Computed values

HSE06 ΔSCF on r2SCAN+rVV10 geometries predicts that a surface Hf atom (bonded to 6 O, and to O of the adsorbate; 1.3 Å below the adsorbate-free surface's top heavy atom) beside intact adsorbed iPrOH on bare monoclinic HfO2(-111) (coverage 0.76 per nm²) (remark: its lab check passed, but had no case like this; its calibration, in a metal, may not carry over; less sure for a transition metal in a compound) has a Hf 4f7/2 core ionization energy (relative to the vacuum level of the surface with no adsorbate, calibrated using one experimental peak) of 21.61 eV.

PBEsol ΔSCF on r2SCAN+rVV10 geometries predicts that a Hf atom (in Cl3Hf; bonded to 3 Cl, and to 3 O of the surface) of the adsorbed product of the step O-H* + HfCl4 → O-HfCl3* + HCl on hydroxylated α-Al2O3(1-102), with 4.1 terminal OH and 4.1 bridging OH per nm² (coverage 0.82 per nm²) (remark: its lab check passed, but had no case like this; its calibration, in a metal, may not carry over; the product may have lower forms; less sure for a transition metal in a compound) has a Hf 4f7/2 core ionization energy (relative to the vacuum level of the surface with no adsorbate, calibrated using one experimental peak) of 22.06 eV.

r2SCAN ΔSCF on r2SCAN+rVV10 geometries gives a Hf atom (in Cl2HHfS; bonded to 2 Cl and S, and to 2 O of the surface) of the adsorbed product of the step O-HfCl3* + H2S → O-HfCl2(SH)* + HCl (earlier: HfCl4 binds at O-H and loses Cl as HCl) on α-cristobalite SiO2(101) with 4.9 single silanols per nm² (coverage 0.61 per nm²) (remark: its lab check passed, but had no case like this; its calibration, in a metal, may not carry over; the product may have lower forms; less sure for a transition metal in a compound) a Hf 4f7/2 core ionization energy (relative to the vacuum level of the surface with no adsorbate, calibrated using one experimental peak) of 22.98 eV.